According to LDA (VWN), the NbPt2(100) surface (Immm, #71) (film thickness 7.0 Å) has a calculated bandgap energy of 0.00 eV.